DFT results

[transition-state theory on HSE06-D3(BJ)//r2SCAN+rVV10] amorphous Al2O3 with 7.2 OH per 100 Å² of surface, reaction AlMe3 → AlMe2* + Me* (AlMe3 = trimethylaluminium) at a full inhibitor layer of aniline (bound by aniline + OH* → C6H6N* + H2O; 4.5 per nm²), 1.11 nm² cell, gas at 10 Pa (remark: not checked against measurements; from a constrained structure, not a true saddle; in the adsorbed product the ligand only bridges to the surface; one patch of a glass that a learned potential made; the product can fall back, so it assumes a further step that takes 1 s; the slab has a lower form; with estimated vibrations): log10 of the site-normalized net reaction rate in s⁻¹ at 150 °C, with competing channels neglected = -32.6, log10 of the site-normalized net reaction rate in s⁻¹ at 250 °C, with competing channels neglected = -29.4, log10 of the site-normalized net reaction rate in s⁻¹ at 350 °C, with competing channels neglected = -27.2
[transition-state theory on r2SCAN+rVV10] amorphous SiO2 dried to 1.4 free OH per nm², with strained Si atoms exposed, reaction Ru(tmm)(CO)3 → Ru(tmm)(CO)2* + CO (Ru(tmm)(CO)3 = tricarbonyl(trimethylenemethane)ruthenium) at a full inhibitor layer of aniline (bound by aniline → C6H6N* + H*; 1.4 per nm²), 1.45 nm² cell, gas at 10 Pa (remark: not checked against measurements; an unconfirmed saddle; one patch of a glass that a learned potential made; the slab has a lower form; with estimated vibrations): log10 of the site-normalized net reaction rate in s⁻¹ at 150 °C, with competing channels neglected = -15.1, log10 of the site-normalized net reaction rate in s⁻¹ at 250 °C, with competing channels neglected = -12.4, log10 of the site-normalized net reaction rate in s⁻¹ at 350 °C, with competing channels neglected = -10.6
[transition-state theory on rev-vdW-DF2//r2SCAN+rVV10] bare ruthenium(0001), reaction [C5H14NSi]* + Hf(NEtMe)4 → NEtMe* + [C5H14NSi]Hf(NEtMe)3* (Hf(NEtMe)4 = tetrakis(ethylmethylamido)hafnium) at a full inhibitor layer of (dimethylamino)trimethylsilane (bound by SiMe3(NMe2) → SiC5H14N* + ½ H2; 1.9 per nm²), 1.57 nm² cell, gas at 10 Pa (remark: not checked against measurements; from a constrained structure, not a true saddle; with estimated vibrations): log10 of the site-normalized net reaction rate in s⁻¹ at 150 °C, with competing channels neglected = -34.4, log10 of the site-normalized net reaction rate in s⁻¹ at 250 °C, with competing channels neglected = -29.1, log10 of the site-normalized net reaction rate in s⁻¹ at 350 °C, with competing channels neglected = -25.5
[transition-state theory on HSE06-D3(BJ)//r2SCAN+rVV10] amorphous Si3N4 with 4.3 NH2 and 4.3 NH per nm², reaction [C5H7O2]* + HfCp(OMe)3 → OMe* + [C5H7O2]Hf(C5H5)(OMe)2 (HfCp(OMe)3 = (cyclopentadienyl)trimethoxohafnium) at a full inhibitor layer of acetylacetone (enol) (bound by Hacac + NH2* → C5H7O2* + NH3; 3.4 per nm²), 1.16 nm² cell, gas at 10 Pa (remark: not checked against measurements; from a constrained structure, not a true saddle; its edge-sharing tetrahedra may be unusually reactive; one patch of a glass that a learned potential made; the final products' energy is unknown; the slab has a lower form; with estimated vibrations): log10 of the site-normalized net reaction rate in s⁻¹ at 150 °C, with competing channels neglected = -51.2, log10 of the site-normalized net reaction rate in s⁻¹ at 250 °C, with competing channels neglected = -42.5, log10 of the site-normalized net reaction rate in s⁻¹ at 350 °C, with competing channels neglected = -36.5
[transition-state theory on rev-vdW-DF2//r2SCAN+rVV10] bare copper(111), reaction Hf(NEtMe)4 → Hf(NEtMe)3* + NEtMe* (Hf(NEtMe)4 = tetrakis(ethylmethylamido)hafnium) at a full inhibitor layer of ethanol (bound by EtOH → C2H5O* + ½ H2; 4.7 per nm²), less one molecule per cell,, 1.48 nm² cell, gas at 10 Pa (remark: not checked against measurements; a product has no bond to the surface, and might desorb; from a constrained structure, not a true saddle; includes a rearrangement of the surface; the inhibitors move aside, over an unknown barrier; the product can fall back, so it assumes a further step that takes 1 s; with estimated vibrations): log10 of the site-normalized net reaction rate in s⁻¹ at 150 °C, with competing channels neglected = -4.5, log10 of the site-normalized net reaction rate in s⁻¹ at 250 °C, with competing channels neglected = -6.5, log10 of the site-normalized net reaction rate in s⁻¹ at 350 °C, with competing channels neglected = -8.1
[transition-state theory on HSE06-D3(BJ)//r2SCAN+rVV10] amorphous HfO2 with 6.7 OH per nm², reaction O-[C5H13O2Si]* + Ru(EtCp)2 → O-Ru(EtCp)* + [C5H13O2Si]EtCp* (Ru(EtCp)2 = bis(ethylcyclopentadienyl)ruthenium) at a full inhibitor layer of trimethoxy(propyl)silane (bound by Si(nPr)(OMe)3 + H* → SiC5H13O2* + CH4O; 2.5 per nm²), less one molecule per cell,, 1.19 nm² cell, gas at 10 Pa (remark: not checked against measurements; from a constrained structure, not a true saddle; one patch of a glass that a learned potential made; the final products' energy is unknown; with estimated vibrations): log10 of the site-normalized net reaction rate in s⁻¹ at 150 °C, with competing channels neglected = -61.9, log10 of the site-normalized net reaction rate in s⁻¹ at 250 °C, with competing channels neglected = -50.4, log10 of the site-normalized net reaction rate in s⁻¹ at 350 °C, with competing channels neglected = -42.6
[transition-state theory on optB88-vdW//r2SCAN+rVV10] bare tungsten(110), reaction C3H7Si* → C3H7* + Si* at a full inhibitor layer of trichloro(propyl)silane (bound by Si(nPr)Cl3 → SiC3H7* + 3 Cl*; 1.3 per nm²), 1.48 nm² cell (remark: r2SCAN+rVV10 missed its lab check on layers' densities and losses; the product can fall back, so it assumes a further step that takes 1 s; the products may lie far above their lowest places): log10 of the site-normalized net reaction rate in s⁻¹ at 150 °C, with competing channels neglected = -15.1, log10 of the site-normalized net reaction rate in s⁻¹ at 250 °C, with competing channels neglected = -12.2, log10 of the site-normalized net reaction rate in s⁻¹ at 350 °C, with competing channels neglected = -10.2, log10 of the site-normalized net reaction rate in s⁻¹ at 450 °C, with competing channels neglected = -8.8
[transition-state theory on optB88-vdW//r2SCAN+rVV10] bare molybdenum(110), reaction [C2H5O]* + Hf(NMe2)4 → NMe2* + [C2H5O]Hf(NMe2)3 (Hf(NMe2)4 = tetrakis(dimethylamido)hafnium) at a full inhibitor layer of ethanol (bound by EtOH → C2H5O* + ½ H2; 5.9 per nm²), less one molecule per cell,, 1.54 nm² cell, gas at 10 Pa (remark: not checked against measurements; from a constrained structure, not a true saddle; the reference layer relaxed to a lower form; the separated products may be too high; the top may be a constrained point on the way into the layer; with estimated vibrations): log10 of the site-normalized net reaction rate in s⁻¹ at 150 °C, with competing channels neglected = -27.4, log10 of the site-normalized net reaction rate in s⁻¹ at 250 °C, with competing channels neglected = -23.4, log10 of the site-normalized net reaction rate in s⁻¹ at 350 °C, with competing channels neglected = -20.6